O vacancy near the interface of amorphous HfO₂ on one-layer MoS₂, at a depth of 5.2 Å in amorphous HfO₂ from interface 1, 4-fold coordinated by Hf / r²SCAN+rVV10 (remark: one site in one model; one charge is only metastable; a nearby site is lower; a lower state of another sort isn't counted; not converged with the cell's size; a lower structure may be missing; the same calculation in HSE06 missed its lab check) / (+2/+1) charge transition level above the VBM of monolayer MoS₂ 2.76 eV / (+2/0) charge transition level above the VBM of monolayer MoS₂ 2.50 eV